First-principles data

When HfAgGa2 (P4/mmm) is calculated with vdW-DF3-opt1 (remark: doubtful), the Fermi-surface average of vF is 6.958 10⁵ m/s.
When CsCl-type MnPd is calculated with TM (remark: not the ground state; doubtful), the Fermi-surface average of vF is 5.099 10⁵ m/s.
When HfNbC2 (R-3m) (+2% biaxial strain in the (11-20) plane) is calculated with PBEsol, the Fermi-surface average of vF is 6.198 10⁵ m/s, the directionally averaged bare plasma frequency is 5.706 eV, the direction-averaged ρλ is 10.27 10⁻¹⁶ Ω m², the E(ε) − E(0) is 17.04 meV per atom and the avg. in-plane stress (+ = tension) is 11.51 GPa.
We ran PBEsol on AgIn2 (P4/mmm) (remark: doubtful) and found that its Fermi-surface average of vF is 11.08 10⁵ m/s.